Computed values

Calculations on HF-dosed fluorinated α-Al$_2$O$_3$(0001), 15.3 bridging F/nm² before dosing and 5.8 HF/nm² adsorbed (1.37 nm² cell) with r2SCAN+rVV10 (remark: a rebuilt layer, which a real surface needn't reach; from a provisional projection) yield a ⟨ICOHP⟩ of intact O–Al back bonds, before modification, surface O sites taking up 1 added H of -4.51 eV and a final-state average ICOHP of the unbroken back bonds to Al of surface O atoms having 1 added H neighbours of -4.47 eV.